Computed values

sodium chloride (001) covered by cobalt(0001) | r²SCAN+rVV10 with HSE06 band edges | electron barrier 2.87 eV
aluminum(110) [Fm-3m] grown on zirconium monogermanide (001) [Pnma] | r²SCAN+rVV10 | work of separation 1.87 J/m² | shortest distance across 2.40 Å | contact potential 0.340 eV
ZnAlSbTe (space group R3m, #160) | DD-r²SCANH with spin-orbit coupling | computed band gap 1.94 eV
copper(I) iodide (10-10) [P63mc] grown on copper indium diselenide (110) [I-42d] | r²SCAN+rVV10 | work of separation 0.181 J/m² | shortest distance across 2.31 Å | interface dipole -0.0141 eV
P4132 Ta3Al2C(100) on R-3m RbNdS2(0001) | r²SCAN+rVV10 with HSE06 band edges (remark: this method failed a lab check: a barrier's change between two metals on one substrate; 4f levels left out) | electron barrier 1.60 eV | hole barrier 1.48 eV
Pbca HfO2(011) on Cmc21 Zn2PN3(100), fit 2 | r²SCAN+rVV10 | work of separation 1.73 J/m² | shortest distance across 1.93 Å | interface dipole 0.110 eV
yttrium oxyiodide/hafnium disulfide van der Waals heterostructure | r²SCAN+rVV10 with HSE06 band edges (remark: this method failed a lab check: barrier for holes) | hole barrier from the lower sheet into the upper -0.0269 eV
P63/mmc Ti2AlN(0001) on Pm-3m RbCaF3(110) | r²SCAN+rVV10 with HSE06 band edges (remark: this method failed a lab check: a barrier's change between two metals on one substrate) | electron barrier 1.64 eV | hole barrier 7.08 eV
copper germanide (001) [Pmmn] grown on praseodymium oxysulfide (01-11) [P-3m1] | r²SCAN+rVV10 (remark: this method failed a lab check: work of separation) | work of separation 0.868 J/m²
zinc selenide (110) [F-43m] with a PtSb(10-10) [P63/mmc] overlayer | r²SCAN+rVV10 with HSE06 band edges (remark: this method failed a lab check: a barrier's change between two metals on one substrate) | electron barrier 1.25 eV | hole barrier 1.09 eV
titanium(III) oxide (0001) [R-3c] grown on Ba2TiSi2O8(100) [P4bm] | r²SCAN+rVV10 (remark: this method failed a lab check: work of separation) | work of separation 1.85 J/m²
AlGaN2(010) [Pmc21] [wurtzite (10-10)] grown on scandium niobate (010) [P2/c] | r²SCAN+rVV10 | work of separation 1.77 J/m² | shortest distance across 1.98 Å | interface dipole 0.476 eV
P2/c ScNbO4(11-1) on Immm RbO(011) | r²SCAN+rVV10 | work of separation 0.340 J/m² | shortest distance across 2.84 Å | interface dipole 1.86 eV
dinickel silicide (100) [Pnma] grown on Ba3SnO(111) [Pm-3m] | r²SCAN+rVV10 | work of separation 2.47 J/m² | shortest distance across 2.54 Å | contact potential 2.18 eV
lead zirconate–strontium zirconate heterointerface (substrate: LaInO3(001)) | a dielectric-dependent hybrid + spin-orbit coupling | hole barrier from the first layer into the second 1.31 eV | computed first layer's gap 3.54 eV | computed second layer's gap 5.93 eV
silver bromide (110) [Fm-3m] grown on gallium oxide (100) [C2/m] | r²SCAN+rVV10 | work of separation 0.453 J/m² | shortest distance across 2.49 Å | interface dipole 0.904 eV
lanthanum oxyorthosilicate (10-1) [P21/c]/Ca4P2O(110) [I4/mmm] junction | r²SCAN+rVV10 with HSE06 band edges | valence offset (film less substrate) -3.66 eV | conduction offset (film less substrate) 0.545 eV
copper aluminum oxide (01-12) [R-3m]/strontium titanate (110) [Pm-3m] junction | r²SCAN+rVV10 with HSE06 band edges | valence offset (film less substrate) 1.97 eV | conduction offset (film less substrate) 2.13 eV
palladium(110) [Fm-3m] grown on boron subarsenide (01-12) [R-3m] | r²SCAN+rVV10 | shortest distance across 2.03 Å | interface dipole -0.0805 eV
gallium phosphide (100) [F-43m] with a copper monotelluride (001) [Pmmn] overlayer, fit 3 | r²SCAN+rVV10 with HSE06 band edges (remark: this method failed a lab check: a barrier's change between two metals on one substrate) | electron barrier 2.02 eV | hole barrier 0.195 eV
strontium zirconate (100) [Pm-3m] grown on hafnium triselenide (001) [P21/m] | r²SCAN+rVV10 | work of separation 0.400 J/m² | shortest distance across 3.17 Å | interface dipole 0.189 eV
ErNiSb(110) [F-43m] grown on gallium arsenide (110) [F-43m] | r²SCAN+rVV10 | work of separation 1.39 J/m² | shortest distance across 2.39 Å | interface dipole -0.860 eV
AlInN2(010) [Pmc21] [wurtzite (10-10)]/aluminum nitride (11-20) [P63mc] junction | r²SCAN+rVV10 with HSE06 band edges | valence offset (film less substrate) 0.941 eV | conduction offset (film less substrate) -2.19 eV
1L tin monoxide/tantalum diselenide | r²SCAN+rVV10 with HSE06 band edges (remark: this method failed a lab check: a barrier's change between two contacts, against spectra) | electron barrier 3.03 eV | hole barrier 0.960 eV
niobium carbide (100) [Fm-3m] grown on copper(100) [Fm-3m], fit 3 | r²SCAN+rVV10 | work of separation 2.39 J/m² | shortest distance across 1.99 Å | contact potential -0.905 eV
monolayer ZrS2 on Pd(100) | r²SCAN+rVV10 | unrelaxed work of separation 1.72 J/m² | spacing 2.00 Å | work function of the contact 5.17 eV | change of vacuum level on adding the sheet 0.338 eV
Ir on Ge(001) | r2SCAN meta-GGA | interface energy 0.181 J/m²
strontium selenide (100) [Fm-3m] grown on calcium telluride (100) [Fm-3m] | r²SCAN+rVV10 | work of separation 0.960 J/m² | shortest distance across 3.03 Å | interface dipole -0.887 eV
RbErO2(0001) [R-3m]/indium monoselenide (0001) [P63/mmc] junction | r²SCAN+rVV10 with HSE06 band edges (remark: 4f levels left out) | valence offset (film less substrate) 0.730 eV | conduction offset (film less substrate) 4.70 eV
rhodium(III) sulfide (100) [Pbcn] grown on zinc telluride (100) [F-43m] | r²SCAN+rVV10 | work of separation 1.08 J/m² | shortest distance across 2.44 Å | interface dipole 0.499 eV
CdZnTe2(001) [P-4m2] [zincblende (100)] with a palladium(100) [Fm-3m] overlayer | r²SCAN+rVV10 with HSE06 band edges (remark: this method failed a lab check: a barrier's change between two metals on one substrate) | electron barrier 0.696 eV | hole barrier 0.833 eV
dicobalt boride (110) [I4/mcm] grown on La2BiO2(101) [I4/mmm] | r²SCAN+rVV10 | work of separation 2.42 J/m² | shortest distance across 2.06 Å | contact potential 1.39 eV